Simulation summary

DFT-r2SCAN predicts that a Ga atom (bonded to 4 O; 3.96 Å from the defect) at an O vacancy holding two H (charge 0; as two H on metals; the missing O was bonded to 3 In and 1 Ga; nearest metals Ga at 1.9 Å, In at 2.3 Å, In at 2.4 Å, In at 2.8 Å and In at 3.6 Å) in reduced-density amorphous InGaZnO4 (ρ = 5.53 g cm⁻³) (remark: not checked against measurements; a learned potential made the glass; includes a lasting rearrangement of the glass; with the core hole its sign may differ) has an initial-state Ga 1s binding-energy shift (relative to its element's mean in the defect-free film) of -0.02 eV and an initial-state Ga 1s binding-energy shift (relative to the same atom without the defect) of -0.02 eV.